DFT results

SiGe (F-43m) with O on 3.12% of the Si sites (7.3×10²⁰ cm⁻³) (ordered alloy, periodic array of neutral dopants, at the undoped r2SCAN lattice, site symmetry 3m, no spin-orbit coupling) was studied in HSE06 on r²SCAN geometries (remark: not checked against measurements; another form is close in energy, and other methods may prefer it; one dopant per cell can't show mixed charge states), where its free carriers per dopant in the host bands equals 0.00.